Computed values

crystal, system, method, remark, minimum recoil kinetic energy needed to escape the surface [eV], threshold recoil energy divided by the unrelaxed removal energy
"hydroxylated monoclinic HfO2(001), with 7.6 bridging OH per nm²", "recoil ejection of H from the surface, kick along the outward normal to the H atom, which has 1 H-O bond to the surface and is outermost, 1.06 nm² cell at 0 K", r2SCAN molecular dynamics, "not checked against measurements; a weaker kick sends it skimming sideways, and might free it in the end", 6.32, 1.23